Computed values

SevenNet-l3i5 (machine-learned potential) predicts that LiPdGa2 (P4/mmm) (P4/mmm order with 67% unlike pairs) has a relative energy E_rel (reference: Fm-3m ordering) of 44.26 meV/atom.
DFT-LDA gives In₂ScAlN₄ (Pm, monoclinic) (+1% (100) biaxial strain) a computed lowest direct band-gap energy E_dir of 1.142 eV.
PET-OMAD-S (machine-learned potential) gives Cd3STe2 (Cm) (-1.2% biaxial strain in the (001) plane) an average volume per atom of 30.4 Å³ per atom.
r2SCAN meta-GGA predicts that RuFeSe4 (P2/m) has a computed E_g of 0.78 eV.
DFT (PBE) gives Hf3SiO4 (Imm2) a density of states within about 0.2 eV of the Fermi energy of 0.465 states/eV per atom.
HSE06@PBE predicts that MgCd2HgS4 (P1) has a computed E_g of 2.11 eV.
DFT (PBE) predicts that WAlN2 (P3m1) has a ρ_0λ within the basal plane of 16.30 10⁻¹⁶ Ω m² and a ρ_0 × λ (∥ c) of 7.852 10⁻¹⁶ Ω m².
DFT (PBE) gives Ga₅AlP₃As₃ (Pm, monoclinic) (+3.6% (010) biaxial strain) a cell length a of 5.816 angstrom, a b lattice parameter of 3.919 angstrom, a c lattice constant of 12.36 angstrom, a crystal density of 4.086 g cm⁻³, a mean nearest-neighbor separation of 2.451 angstrom and a shortest As nearest-neighbour distance of 2.486 angstrom.